DFT results

Within LAK on r2SCAN geometries, a metal with a share of the trapped electrons at interstitial H (charge -1; with two electrons trapped on metals) in amorphous ternary oxide containing gallium and zinc in a mole ratio of 1 to 5 (remark: such values missed their lab check; a learned potential made the glass; most sites may ionize in a larger cell; most sites include a lasting rearrangement of the glass; most sites are probably less stable than at charge +1) is found to have a site-averaged magnitude of the ⁶⁷Zn NMR quadrupolar coupling C_Q (42 such Zn sites) of 25.4 MHz, an unsigned ⁶⁷Zn QCC (C_Q), min. over 42 Zn sites of 5.7 MHz, a maximum magnitude of the ⁶⁷Zn quadrupolar coupling constant C_Q over 42 sites where that atom is Zn of 43.2 MHz, a 1σ dispersion in the magnitude of C_Q (e²qQ/h) for ⁶⁷Zn over 42 zinc sites of 9.7 MHz, an average absolute quadrupolar coupling constant C_Q of Zn-67, 9 sites bonded to 2 O of 39.4 MHz and an average absolute quadrupolar coupling constant C_Q of Zn-67, 33 sites bonded to 3 O of 21.5 MHz.

The nearest metal to an H on metal at an O vacancy holding one H (charge +1) in amorphous indium gallium zinc oxide with an atomic ratio of In:Ga:Zn = 1:1:2 was studied in HSE06 on r2SCAN geometries (remark: such values missed their lab check; a learned potential made the glass; some sites include a lasting rearrangement of the glass), where its site-averaged magnitude of the ⁶⁷Zn NMR quadrupolar coupling C_Q (12 such Zn sites) equals 23.9 MHz, its unsigned ⁶⁷Zn QCC (C_Q), min. over 12 Zn sites equals 13.3 MHz, its maximum magnitude of the ⁶⁷Zn quadrupolar coupling constant C_Q over 12 sites where that atom is Zn equals 42.1 MHz, its 1σ dispersion in the magnitude of C_Q (e²qQ/h) for ⁶⁷Zn over 12 zinc sites equals 7.5 MHz, its mean absolute ⁷¹Ga quadrupolar coupling constant C_Q over 9 sites where that atom is Ga equals 13.3 MHz and its lower end of the range of unsigned ⁷¹Ga quadrupole couplings C_Q at 9 such gallium sites equals 6.5 MHz.

The nearest metal to an H on metal at an O vacancy holding one H (charge -1; with two electrons trapped on metals) in amorphous ternary oxide containing indium and zinc in a mole ratio of 1 to 3 was studied in LAK on r2SCAN geometries (remark: such values missed their lab check; a learned potential made the glass; most sites may ionize in a larger cell; some sites aren't minima in HSE06; some sites include a lasting rearrangement of the glass; most sites are probably less stable than at charge +1), where its site-averaged magnitude of the ⁶⁷Zn NMR quadrupolar coupling C_Q (23 such Zn sites) equals 21.1 MHz, its unsigned ⁶⁷Zn QCC (C_Q), min. over 23 Zn sites equals 11.6 MHz, its maximum magnitude of the ⁶⁷Zn quadrupolar coupling constant C_Q over 23 sites where that atom is Zn equals 34.7 MHz and its 1σ dispersion in the magnitude of C_Q (e²qQ/h) for ⁶⁷Zn over 23 zinc sites equals 6.0 MHz.

The nearest metal to an H on metal at an O vacancy holding one H (charge -1; with two electrons trapped on metals) in amorphous indium gallium zinc oxide with an atomic ratio of In:Ga:Zn = 3:1:1 was studied in LAK on r2SCAN geometries (remark: such values missed their lab check; a learned potential made the glass; most sites may ionize in a larger cell; some sites aren't minima in HSE06; some sites include a lasting rearrangement of the glass; most sites are probably less stable than at charge +1), where its site-averaged magnitude of the ⁶⁷Zn NMR quadrupolar coupling C_Q (14 such Zn sites) equals 18.6 MHz, its unsigned ⁶⁷Zn QCC (C_Q), min. over 14 Zn sites equals 6.1 MHz, its maximum magnitude of the ⁶⁷Zn quadrupolar coupling constant C_Q over 14 sites where that atom is Zn equals 28.0 MHz, its 1σ dispersion in the magnitude of C_Q (e²qQ/h) for ⁶⁷Zn over 14 zinc sites equals 6.2 MHz, its ⟨abs(C_Q)⟩ of ⁶⁷Zn over 9 sites bonded to 3 O and 1 H equals 17.4 MHz and its ⟨abs(C_Q)⟩ of ⁶⁷Zn over 4 sites bonded to 4 O and 1 H equals 23.9 MHz.